Calculated properties

Formula	Space group	Functional	Theoretical band gap [eV]
Ru2 Sc3 Zn1	P4/mmm, #123	DFT-HSE06	0.0